Q: What does optB86b-vdW on r2SCAN geometries give for dissolved In in CuAl2 (I4/mcm) (rich limits set by the pure elements or spontaneous vacancies, ignoring other compounds) (remark: the same calculation in r2SCAN missed its lab check)?
A: The activation energy for Al-vacancy-mediated diffusion at equilibrium under Cu-rich conditions, referenced to the most stable site is 1.60 eV and the equilibrium E$_{a}$ for Al-vacancy-assisted diffusion from the ground-state site, Al-rich is 1.84 eV.

Task: estimate the transition-state theory on RPBE//r2SCAN+rVV10 result for the reaction O-H* + O-Hf(NEtMe)3* → (O)2Hf(NEtMe)2* + HNEtMe (later ligand exchange; following O-H* + Hf(NEtMe)4 → O-Hf(NEtMe)3* + HNEtMe; the grafted Hf is bonded to two O of the surface) on amorphous InGaZnO$_{4}$ with 6.9×10¹⁴ OH/cm² (slab model with a 1.16 nm² lateral cell) (remark: r2SCAN+rVV10 missed its lab check on barriers; a higher saddle may lie on the way; may be largely strain; one patch of a glass that a learned potential made; the products lie above the transition state).
Answer: log10(k/s⁻¹) from the start of the reaction path at 100 °C 5.4, log10(k/s⁻¹) from the start of the reaction path at 200 °C 6.9, log10(k/s⁻¹) from the start of the reaction path at 300 °C 7.9 and log10(k/s⁻¹) from the start of the reaction path at 400 °C 8.6

Task: estimate the rev-vdW-DF2 result for Al–I bond cleavage in Al(N(CH$_{3}$)$_{2}$)I* to give Al(N(CH$_{3}$)$_{2}$)* + I* on Al-terminated γ-TiAl(110) (remark: this method puts whole depositions too far uphill).
Answer: Δ$_{r}$E for separately adsorbed species 0.74 eV

Q: What does PBE0-D3(BJ)//ωB97X-D3(BJ) give for gaseous GeHCl (name: chlorogermylene)?
A: The first vertical ionization energy is 9.53 eV.

Q: What does r2SCAN+rVV10 give for the reaction [C6H5N]H* + Mo(NMe2)4 → [C6H5N]Mo(NMe2)3* + HNMe2 (Mo(NMe2)4 = tetrakis(dimethylamido)molybdenum) at a full inhibitor layer of aniline (bound by aniline → C6H6N* + ½ H2; 2.6 per nm²), less one molecule per cell, on pristine Mo(110) (1.54 nm² of surface per supercell) (remark: an unconfirmed saddle)?
A: The shorter of the two reacting H-N distances at the TS is 1.28 Å, the longer active H-N distance in the transition state is 1.34 Å, the shorter of the two reacting Mo-N distances at the TS is 2.06 Å and the longer active Mo-N distance in the transition state is 3.81 Å.

Task: estimate the TASK result for an O vacancy near the interface of m-HfO$_{2}$(001) on a-SiO$_{2}$ (3.5 Å into monoclinic HfO$_{2}$ from interface 2, site bonded to 3 Hf) (remark: one site in one model; the same calculation in HSE06 missed its lab check).
Answer: thermodynamic transition level ε(0/-1) referenced to the valence band maximum of monoclinic HfO$_{2}$ 5.02 eV and thermodynamic transition level ε(-1/-2) referenced to the valence band maximum of monoclinic HfO$_{2}$ 5.14 eV

Task: estimate the a collision-limit estimate on CCSD(T)//PBE0-D3(BJ) result for the gas-phase reaction BF3(py) → BF3 + pyridine (py: pyridine) (remark: not checked against measurements).
Answer: maximum possible log10 k∞ at 200 °C, k∞ in s⁻¹ 6.8, maximum possible log10 k∞ at 300 °C, k∞ in s⁻¹ 8.7 and maximum possible log10 k∞ at 400 °C, k∞ in s⁻¹ 10.0

Q: What does r2SCAN+rVV10 give for polar orthorhombic (Pca21) Hf0.5Zr0.5O2 with Ce on 9.38% of the cation sites (stress-free, one quasi-random Zr15Hf14Ce3O64 cell)?
A: The ECN of O is 3.4 and the mean bond length around O is 2.150 Å.

Q: What does PBEsol on r2SCAN+rVV10 geometries give for a shorted capacitor of wurtzite Al0.67Sc0.33N (0001) on Ti-ended TiN(111) and under Ru(0001) (8 cation planes thick, ordered alloy with zigzag chains of the rarer cation, rock-salt TiN and hcp Ru strained to fit the film, abrupt single-domain model) (remark: not checked against measurements; the bottom electrode is strained by up to 5.6%; such voltages were far off in lab checks, mostly with the wrong sign)?
A: The built-in bias V$_{bi}$ (TE minus BE electron barrier, D = 0) is 0.36 V.

Task: estimate the r²SCAN result for V$_\text{Hf}$ in AlHf (Cmcm, No. 63) (remark: not checked against measurements; uses lower magnetic states in which it wasn't relaxed).
Answer: pressure derivative of the migration enthalpy, ∂H$_{m}$/∂p, for hops along c 2.0 Å3, harmonic TST attempt frequency (Vineyard) for hops along c 7.4 THz and magnitude of the imaginary frequency at the saddle point along c 1.7 THz

Task: estimate the RPBE ΔSCF on r2SCAN+rVV10 geometries result for a surface Cu atom (bonded to 9 Cu, and to 2 C of the adsorbate; 0.1 Å above the adsorbate-free surface's top heavy atom) beside the adsorbed product of the step RuCp2 → Ru(C5H5)* + C5H5* on bare Cu(111) surface (adsorbed at a surface density of 1.14 × 10¹⁴ per cm²) (remark: its lab check passed, but had no case like this; the product may have lower forms).
Answer: Cu 2p3/2 XPS peak position on a Fermi-referenced binding-energy scale calibrated with one measured line 932.72 eV and E$_{B}$(Cu 2p3/2) − E$_{B}$(substrate Cu 2p3/2) -0.09 eV

Task: estimate the r2SCAN+rVV10 result for one He atom in OSG network (SiCOH) of composition Si$_{22}$C$_{22}$O$_{33}$H$_{66}$ with as many CH3 groups as silicon atoms (saddle point at a single cell's diffusion bottleneck, whose center is 1.49 Å from the closest atom of the guest-free glass, closest contact d(He–H) = 2.26 Å) (remark: the glass is a bond-switching model).
Answer: net Bader charge of the helium atom -0.02 e, maximum displacement d$_{max}$ of any glass atom 1.67 Å and E$_{strain}$ (glass) 0.12 eV

Q: What does a collision-limit estimate on ωB97M-V//PBE0-D3(BJ) give for the gas-phase reaction TeMe(NEtMe) → TeMe + NEtMe (remark: not checked against measurements; spin-orbit coupling is treated only roughly)?
A: The maximum possible log10 k∞ at 200 °C, k∞ in s⁻¹ is 0.9, the maximum possible log10 k∞ at 300 °C, k∞ in s⁻¹ is 4.0 and the maximum possible log10 k∞ at 400 °C, k∞ in s⁻¹ is 6.2.

Q: What does LAK on r2SCAN geometries give for a Ga atom (bonded to 4 O; 3.34 Å from the defect) at interstitial H (charge -1; as H on metal; nearest metals Ga at 1.5 Å, Ga at 2.9 Å, Ga at 2.9 Å, Ga at 3.0 Å and Ga at 3.3 Å) in amorphous-phase Ga$_{2}$O$_{3}$ (remark: such values missed their lab check; a learned potential made the glass; usually not the lowest form at this charge)?
A: The ⁷¹Ga quadrupole coupling C_Q (eQV_zz/h) is 24.8 MHz.

Q: What does ωB97M-V//ωB97X-D3(BJ) give for cleavage of free TeH(CF$_{3}$)⁺ into Te(CF$_{3}$) and H with the charge retained on the H fragment (remark: not checked against measurements)?
A: The dissociation energy D_0 is 6.95 eV.

Q: What does rev-vdW-DF2 give for the reaction WO(Cp)* → W(Cp)* + O* on W(110) (remark: this method missed its lab check; the barrier may be too low, as DFT didn't follow the whole path)?
A: The E$_{TS}$ − E$_{IS}$, with the adsorbed reactant as initial state is 0.86 eV.

Q: What does optB88-vdW//rev-vdW-DF2 give for the elementary step cyclo[C(CHCH)CHCHCHCH]* → cyclo[C(CHCH)CCHCHCH]* + H* on the Rh(211) surface (remark: not checked against measurements)?
A: The Δ$_{r}$E for separately adsorbed species is 0.03 eV.

Q: What does HSE give for a Si vacancy near the interface of Si3N4 on Si(001) (9.3 Å into the Si from interface 2, at a site bonded to 4 Si) (remark: one site in one model; a nearby site is lower; a lower state of another sort isn't counted; the defect moves or rebonds away from this site; this method missed its lab check)?
A: The thermodynamic charge-state transition energy (-1/-2) measured from the valence band top of amorphous Si$_{3}$N$_{4}$ is 2.29 eV and the E$_{C}$ − E$_{t}$ (-1/-2, a-Si$_{3}$N$_{4}$) is 2.15 eV.

Q: What does ωB97M-V/SMD//B3LYP-D4 give for the aqueous reaction SiF$_{3}$-NHSiH$_{3}$ + F⁻ (Si–N cleavage, SiN_x cluster model) (no further explicit waters, etchant at 1 mol/L, associative path) (remark: this method missed its lab check; with so few waters the separated reactants lie too high, so the etchant seems too reactive)?
A: The Gibbs free energy of the reactant complex relative to the separated reactants at 25 °C is -21.7 kJ mol⁻¹, the ΔG of TS1 for Si-F bond formation at 25 °C with respect to the separate reactants is -9.2 kJ mol⁻¹, the Gibbs free energy of the intermediate (adduct) relative to the separated reactants at 25 °C is -115.1 kJ mol⁻¹ and the Gibbs free energy change from the separated reactants to the product complex at 25 °C is 103.6 kJ mol⁻¹.

Q: What does PBE0-D3(BJ)/SMD//B3LYP-D4 give for HF-induced splitting of GeF$_{3}$-SnH$_{3}$ (GeSn model cluster) at its Ge–Sn bond under aqueous conditions (3 additional explicit water molecules, 1 M etchant, associative pathway, not the lowest path found) (remark: this method missed its lab check; rough, as a constrained structure stands in for a saddle)?
A: The maximum Gibbs energy rise from the reactants or any minimum to a later transition state at 25 °C is 185.8 kJ mol⁻¹.

Task: estimate the LAK on r2SCAN geometries result for an In atom (bonded to 6 O; 2.53 Å from the defect) at interstitial H (charge -1; as a hydroxyl; nearest metals In at 2.4 Å, In at 2.5 Å, In at 2.5 Å, In at 2.6 Å and In at 3.1 Å) in a-In–Ga–Zn–O with cation ratio In:Ga:Zn = 10:1:1 (remark: such values missed their lab check, which had only other elements; a learned potential made the glass; it may ionize in a larger cell; metals trap two of the electrons, and in HSE06 such forms are almost never as stable as charge +1; includes a lasting rearrangement of the glass).
Answer: ¹¹⁵In C_Q -159 MHz

Task: estimate the PBEsol on r2SCAN geometries result for Bi substituted at the W position in non-crystalline WN (average over sites) (remark: not checked against measurements; a learned potential made the glass).
Answer: substitutional energy with respect to bulk bismuth and bulk tungsten 3.45 eV

Q: What does PBE0-D3(BJ)//ωB97X-D3(BJ) give for gaseous SiF3(NHtBu) (name: (tert-butylamino)trifluorosilane) (remark: not checked against measurements; the ion is at best metastable)?
A: The VDE (anion) is 1.86 eV.

Task: estimate the r²SCAN result for Hf$_\text{Mo}$ in MoSi$_{2}$ (I4/mmm, No. 139) (remark: not checked against measurements).
Answer: defect formation energy relative to the lowest-energy Hf site at the Mo-rich limit where a native defect becomes spontaneous 3.16 eV, defect formation energy relative to the lowest-energy Hf site at the Si-rich limit where a native defect becomes spontaneous 0.00 eV and E$_{f}$ − E$_{f}$,min for Hf sites at mid-range chemical potentials 0.00 eV